Simulation summary

At the LAK on r2SCAN geometries level, a Zn atom (bonded to 4 O; 2.80 Å from the defect) at an O vacancy holding two H (charge +2; as one H on metal and a hydroxyl; the missing O was bonded to 3 In and 1 Zn; nearest metals Zn at 1.7 Å, In at 2.2 Å, In at 2.3 Å, In at 2.5 Å and Zn at 3.0 Å) in InGaZnO₄ in the amorphous state (remark: such values missed their lab check; a learned potential made the glass) shows a quadrupole coupling C_Q of ⁶⁷Zn of 23.1 MHz.